Simulation summary

The (100) surface of YAuO (P4/nmm) (5.7 Å film) was studied in SG4, where its E_vac − E_VBM equals 3.54 eV. The (010) surface of Cs2TlSb (Imm2) (9.4 Å film) was studied in DFT-HSE06, where its computed minimum direct energy gap equals 0.623 eV. orthorhombic Mg2Zn3O5 (Imm2, #44) was studied in HSEsol, where its computed energy band gap equals 3.22 eV. Experimentally, Zn0.6Mg0.4O (alloy, wurtzite, P63mc) has an optical gap of 4.35 eV (film, 298 K, approximate, excitonic absorption edge, barrier layers, optical transmittance). The (0001) surface plane of rhombohedral MnIr2Al4 (R-3m, #166) (20.1 Å film) was studied in DFT-PBEsol, where its WF equals 4.20 eV. Co substituting for Ni in LaZr2NiN4 (Cmcm) (1 in 4) was studied in DFT-r2SCAN, where its near-Fermi-level density of states (DOS, window half-width ≈ 0.4 eV) equals 0.286 states/eV per atom, its spin polarization ratio near the Fermi energy equals -37.26 %, its total spin magnetic moment of the cell equals 4.574 μB and its maximum atom-resolved spin moment equals 1.924 μB. Within DFT-PBEsol, a (101) film of ScTa2Ga4 (about 13 Å thick (on the ordered crystal's own axes), with Zn for the outermost Ga) is found to have an avg. NN distance r_NN of 2.654 Å, a thickness excluding van der Waals radii of 10.83 Å and a d_NN between a substituted site and the rest of the film of 2.686 Å. The (001) surface plane of tetragonal VMo2 (I4/mmm, #139) (18.4 Å film) was studied in rev-vdW-DF2, where its computed energy band gap equals 0.00 eV. Within DFT-HSE06, the (11-20) surface plane of hexagonal NbAuAl (P63/mmc, #194) (8.8 Å film) is found to have a near-Fermi-level density of states (DOS, window half-width ≈ 0.2 eV) of 0.374 states/eV per atom. Within DFT-PBEsol, the (010) surface plane of monoclinic Ca5MgS6 (C2/m, #12) (11.8 Å film) is found to have a conduction band minimum below the vacuum level of 2.16 eV. A Sb substitutional on Mo in hexagonal NbMoCN (P-6m2, #187) (1 in 8) was studied in DFT-PBEsol, where its near-Fermi-level density of states (DOS, window half-width ≈ 0.4 eV) equals 0.422 states/eV per atom. orthorhombic TiWCo5RuAl4 (Pmmm, #47) was studied in PET-OMat-S (machine-learned potential), where its bulk modulus equals 179 GPa. The (110) surface of MnN (I4/m) (10.5 Å film) was studied in DFT (LDA), where its WF equals 5.68 eV. The (110) surface plane of monoclinic TiNb4 (C2/m, #12) (13.0 Å film) was studied in PET-OMAD-S (machine-learned potential), where its E_surf equals 2.21 J m-2. Neutral antisite Ga on the Cu sublattice (site 1 of 4) in monoclinic Cu4GaTe5 (Cm, #8) (30-atom cell) was studied in DFT-PBEsol, where its near-Fermi-level density of states (DOS, window half-width ≈ 0.4 eV) equals 0.453 states/eV per atom. Within r2SCAN+D3(BJ)-ATM, Rh substituting for Si in ilmenite-type ZnSiO3 (R-3) (1 in 8) is found to have a total spin magnetic moment of the cell of 1 μB and a maximum atom-resolved spin moment of 0.503 μB. Within r2SCAN+rVV10, the (110) surface plane of monoclinic Ni2Ge3O8 (C2/m, #12) (14.6 Å film) is found to have an E_surf of 1.59 J m-2. An Au substitutional on Bi (3-fold site) in laitakarite (Bi4Se3) (1 in 16) was studied in r2SCAN+D3(BJ), where its lattice parameter a equals 4.205 Å, its lattice parameter c equals 42.10 Å, its average bond length at the dopant site (3 nearest neighbors) equals 2.791 Å and its per-atom volume change ΔV/V_0 equals 0.325 %. The (110) surface plane of tetragonal Mg4Au5Al (P4/mmm, #123) (9.2 Å film) was studied in DFT-r2SCAN, where its avg. NN distance r_NN equals 2.756 Å, its slab thickness d between the centres of the outermost atoms equals 7.022 Å and its minimum distance between any two atoms equals 2.658 Å. The (11-20) surface plane of trigonal Mo3MnGa2C2 (P3m1, #156) (7.5 Å film) was studied in DFT-PBEsol, where its WF equals 4.14 eV. Within DFT-PBEsol, an In substitutional on Ge in orthorhombic TaNbGe (Pnma, #62) (1 in 8) is found to have a substitution energy of 2.09 eV. Within DFT-HSE06, the (001) surface plane of triclinic Ba2PN3 (P-1, #2) (6.3 Å film) is found to have an avg. NN distance r_NN of 1.957 Å, a slab thickness d between the centres of the outermost atoms of 5.474 Å and a minimum distance between any two atoms of 1.615 Å. Within DFT-PBEsol, the neutral Co vacancy in trigonal CoCuAl (P3m1, #156) (27-atom cell) is found to have a near-Fermi-level density of states (DOS, window half-width ≈ 0.4 eV) of 0.760 states/eV per atom, a spin polarization ratio near the Fermi energy of -30.65 %, a total spin magnetic moment of the cell of 7.346 μB and a maximum atom-resolved spin moment of 0.977 μB. Within DFT (LDA), the (100) surface of Ga2AlP2Sb (Imm2) (8.0 Å film) is found to have a conduction band minimum below the vacuum level of 4.33 eV. Within r2SCAN+SOC, the (100) surface of Zr2TiN (Immm) (9.9 Å film) is found to have a computed energy band gap of 0.00 eV.